Calculated properties

We ran the study of a defect (r2SCAN, against HSE06's band edges) on interstitial Si in Cd5ZnO6 (C2/m) and found that its defect's formation energy in mid-gap, under the growth that favours it is -1.82 eV and its interstitial's formation energy in mid-gap, from its element is -6.28 eV. We ran the study of a defect (r2SCAN+rVV10, against HSE06's band edges) on interstitial Ag in NaLi2LaBi2 (P-3m1) and found that its defect's formation energy in mid-gap, under the growth that favours it is 1.11 eV and its interstitial's formation energy in mid-gap, from its element is 1.11 eV. When the Co_i defect in wolframite-type indium tantalate is calculated with the study of a defect (r2SCAN, against HSE06's band edges), the defect's formation energy in mid-gap, under the growth that favours it is 0.78 eV and the interstitial's formation energy in mid-gap, from its element is 0.78 eV. We ran the study of a defect (r2SCAN+rVV10, against HSE06's band edges) on Tl on Cd's site in Mg4CdSe5 (P3m1) and found that its defect's formation energy in mid-gap, under the growth that favours it is 0.65 eV. When Cr on Si's site in SrSiO3 (Pm-3m) is calculated with the study of a defect (r2SCAN, against HSE06's band edges), the defect's formation energy in mid-gap, under the growth that favours it is -1.58 eV. When the H_i defect in Ga2BaSb2 (#62) is calculated with the study of a defect (r2SCAN+rVV10, against HSE06's band edges), the defect's formation energy in mid-gap, under the growth that favours it is 1.28 eV. When Fe on In's site in ZnIn4P4S (R3m) is calculated with the study of a defect (r2SCAN+rVV10, against HSE06's band edges), the defect's formation energy in mid-gap, under the growth that favours it is 1.29 eV. When substitutional vanadium on the tin site in SnZn2SiN4 (#31) is calculated with the study of a defect (r2SCAN, against HSE06's band edges), the defect's formation energy in mid-gap, under the growth that favours it is 0.71 eV. When the S_i defect in AlGaSbAs (#160) is calculated with the study of a defect (r2SCAN, against HSE06's band edges), the defect's formation energy in mid-gap, under the growth that favours it is 2.18 eV and the interstitial's formation energy in mid-gap, from its element is 0.65 eV. When the N_i defect in Al2Cu2Se3S (#5) is calculated with the study of a defect (r2SCAN, against HSE06's band edges), the defect's formation energy in mid-gap, under the growth that favours it is 2.89 eV and the interstitial's formation energy in mid-gap, from its element is 1.86 eV. We ran the study of a defect (r2SCAN, against HSE06's band edges, with one trapped carrier's self-interaction removed) on the Ag_Cd defect in Zn4CdSe4S (#44) and found that its defect's formation energy in mid-gap, under the growth that favours it is 0.22 eV. We ran the study of a defect (r2SCAN+rVV10, against HSE06's band edges) on the H_i defect in PbCl2-type stannous chloride and found that its defect's formation energy in mid-gap, under the growth that favours it is 1.58 eV. When the Fe_i defect in zinc-blende indium arsenide (#216) is calculated with the study of a defect (r2SCAN+rVV10, against HSE06's band edges), the defect's formation energy in mid-gap, under the growth that favours it is 1.55 eV and the interstitial's formation energy in mid-gap, from its element is 1.55 eV. We ran the study of a defect (r2SCAN, against HSE06's band edges) on the Na_i defect in Sn4Sr4O11 (#1) and found that its defect's formation energy in mid-gap, under the growth that favours it is 2.91 eV and its interstitial's formation energy in mid-gap, from its element is 1.87 eV. When the Fe_i defect in BiLa3O6 (#148) is calculated with the study of a defect (r2SCAN, against HSE06's band edges), the defect's formation energy in mid-gap, under the growth that favours it is 3.55 eV and the interstitial's formation energy in mid-gap, from its element is 2.29 eV. We ran the study of a defect (r2SCAN+rVV10, against HSE06's band edges) on the Cr_Si defect in SiSeS (#14) and found that its defect's formation energy in mid-gap, under the growth that favours it is 1.43 eV. When the Mg_i defect in ZnBa2O3 (#15) is calculated with the study of a defect (r2SCAN, against HSE06's band edges), the defect's formation energy in mid-gap, under the growth that favours it is 2.78 eV and the interstitial's formation energy in mid-gap, from its element is 0.45 eV. When interstitial Mg in InS (I4/mmm) is calculated with the study of a defect (r2SCAN, against HSE06's band edges), the defect's formation energy in mid-gap, under the growth that favours it is 1.55 eV and the interstitial's formation energy in mid-gap, from its element is -0.71 eV. We ran the study of a defect (r2SCAN, against HSE06's band edges, with one trapped carrier's self-interaction removed) on the Na_i defect in Al3GaO6 (#148) and found that its defect's formation energy in mid-gap, under the growth that favours it is 3.54 eV and its interstitial's formation energy in mid-gap, from its element is 2.20 eV. We ran the study of a defect (r2SCAN, against HSE06's band edges) on the Se_i defect in pyrochlore lanthanum hafnate (#227) and found that its defect's formation energy in mid-gap, under the growth that favours it is 4.88 eV and its interstitial's formation energy in mid-gap, from its element is 4.88 eV. We ran the study of a defect (r2SCAN, against HSE06's band edges, with one trapped carrier's self-interaction removed) on the Cu_i defect in AlInO3 (#194) and found that its defect's formation energy in mid-gap, under the growth that favours it is 3.35 eV and its interstitial's formation energy in mid-gap, from its element is 3.35 eV. We ran the study of a defect (r2SCAN, against HSE06's band edges) on interstitial Co in Sr2GeO4 (Pna21) and found that its defect's formation energy in mid-gap, under the growth that favours it is 2.21 eV and its interstitial's formation energy in mid-gap, from its element is 2.21 eV. When interstitial H in Ag2InGaTe2Se2 (C2) is calculated with the study of a defect (r2SCAN+rVV10, against HSE06's band edges), the defect's formation energy in mid-gap, under the growth that favours it is 1.40 eV. When substitutional vanadium on the aluminum site in AlIn7As8 (#216) is calculated with the study of a defect (r2SCAN+rVV10, against HSE06's band edges), the defect's formation energy in mid-gap, under the growth that favours it is 1.13 eV and the defect's formation energy in mid-gap on its cheapest site, under the growth that favours it is 1.13 eV. We ran the study of a defect (r2SCAN+rVV10, against HSE06's band edges) on the C_i defect in Sn2Cd2SbAs3 (#5) and found that its defect's formation energy in mid-gap, under the growth that favours it is 4.10 eV and its interstitial's formation energy in mid-gap, from its element is 4.10 eV. We ran the study of a defect (r2SCAN, against HSE06's band edges) on Ni on Cu's site in KCu2VS4 (Ama2) and found that its defect's formation energy in mid-gap, under the growth that favours it is 0.08 eV. We ran the study of a defect (r2SCAN, against HSE06's band edges) on the Fe_Ge defect in germanium nitride (#159) and found that its defect's formation energy in mid-gap, under the growth that favours it is 1.72 eV. When the Sn_Bi defect in bismuth selenite (#14) is calculated with the study of a defect (r2SCAN, against HSE06's band edges), the defect's formation energy in mid-gap, under the growth that favours it is 1.65 eV. We ran the study of a defect (r2SCAN, against HSE06's band edges) on the Ge_P defect in BeSiAsP (#9) and found that its defect's formation energy in mid-gap, under the growth that favours it is 1.08 eV. When the H_i defect in hexagonal gallium(II) sulfide is calculated with the study of a defect (r2SCAN+rVV10, against HSE06's band edges), the defect's formation energy in mid-gap, under the growth that favours it is 1.98 eV. When the Ag_i defect in BiSb3Te6 (#166) is calculated with the study of a defect (r2SCAN+rVV10, against HSE06's band edges), the defect's formation energy in mid-gap, under the growth that favours it is 0.54 eV and the interstitial's formation energy in mid-gap, from its element is 0.54 eV. When the H_i defect in Al2SiTe (#122) is calculated with the study of a defect (r2SCAN, against HSE06's band edges), the defect's formation energy in mid-gap, under the growth that favours it is 1.42 eV.